Calculated properties

When (3-dimethylaminopropyl)dimethylindium adsorbed on bare β-Ga2O3(010) (coverage 0.73 per nm², reacted: split into InC6H15N (on Ga and O) and CH3 (on Ga), 1 In-C bond opened) is calculated with RPBE-D3//r2SCAN+rVV10 (remark: not checked against measurements; the surface is metastable, as it has a lower form; other products may be lower), the reactive adsorption energy from the gas (negative if exothermic) is -2.91 eV.